First-principles data

crystal; system; theory; remark; ⟨d⟩ of the stretching bonds [Å]; Cartesian force constant of the bonded pair projected onto the bond axis [eV/Å²]; contrib. of named motion to band [%]
hydroxylated α-cristobalite SiO₂(101) (single silanols, 4.9 OH/nm²); band of the Si-O stretch of O bonded to Ru and Si (one mode per cell) at the reacting site after the step O-Ru(C5H5)* + H2O + H2O → O-Ru(OH)* + CpH + H2O (earlier: RuCp2 binds at O-H and loses Cp as CpH), 1.6 nm² cell; r2SCAN+rVV10; the product may have lower forms; 1.594; 29.5; 79